[r²SCAN] Al2S2Se [Imm2, orthorhombic]: bulk modulus = 36 GPa
[PBEsol] RbIrS2 [P-3m1, trigonal]: bulk modulus = 78 GPa
[MACE-MPA-0+D3(BJ) (machine-learned potential)] calcium thioaluminate (CaAl2S4) [I422, tetragonal]: bulk modulus = 47 GPa
[PBEsol] BaPbTe2 [R3m, rhombohedral]: bulk modulus = 37 GPa
[LDA] Sc2AlHg [Fm-3m, cubic]: bulk modulus = 91 GPa
[HSE06+D3(BJ)] WNbS2Se2 [P-6m2, hexagonal]: bulk modulus = 69 GPa
[PBEsol] KHCl2 [I4/mcm]: bulk modulus = 15 GPa
[MACE-MPA-0 (machine-learned potential)] CsSnSbBr6 [P312, trigonal]: bulk modulus = 8 GPa
[PBEsol] Al8As3N5 [I-4m2, tetragonal]: bulk modulus = 123 GPa
[PET-OMAD-S (machine-learned potential)] RbLuSe2 [R-3m, rhombohedral]: bulk modulus = 37 GPa
[r²SCAN] Cd2Hg2SSe2Te [Amm2, orthorhombic]: bulk modulus = 49 GPa
[rVV10] Sn2Se3Te [P3m1, trigonal]: bulk modulus = 31 GPa
[EAM (force field)] AgAl7 [P-1, triclinic]: bulk modulus = 88 GPa
[r²SCAN] CaEu5Zn4Ga2 [I4/mmm, tetragonal]: bulk modulus = 38 GPa
[rVV10+SOC] SnPb3Te4 [Pm-3m, cubic]: bulk modulus = 40 GPa
[PBEsol] ReInAl2 [I4/mmm]: bulk modulus = 149 GPa
[r²SCAN] TaW [Fd-3m]: bulk modulus = 260 GPa
[PET-OMat-S+D3(BJ) (machine-learned potential)] ScInGaAl3P6 [P3, trigonal]: bulk modulus = 78 GPa
[PBEsol] TaNbTi [Imma, orthorhombic]: bulk modulus = 168 GPa
[PBEsol] Ta3W4Mo [Pmm2, orthorhombic]: bulk modulus = 266 GPa
[HSE06] Ti5Te [Cmmm, orthorhombic]: bulk modulus = 122 GPa
[PBEsol] Zn8S5Te3 [P3m1]: bulk modulus = 64 GPa
[PBEsol] Ba2AgO2I [R-3m, rhombohedral]: bulk modulus = 44 GPa
[r²SCAN] alpha-silver aluminium oxide: bulk modulus = 176 GPa